Simulation summary

## low-density amorphous InGaZnO₄ (4.75 g/cm³), O atom (bonded to 2 In and 1 Ga; 2.73 Å from the defect) at an O vacancy holding two H (charge 0; as two H on metals; the missing O was bonded to 2 In and 1 Ga; nearest metals Ga at 1.7 Å, In at 2.0 Å, In at 2.4 Å, Ga at 3.3 Å and Zn at 3.8 Å)
LAK on r2SCAN geometries results
remark: such values missed their lab check; a learned potential made the glass
electric quadrupole coupling constant C_Q of the O-17 nucleus: 4.92 MHz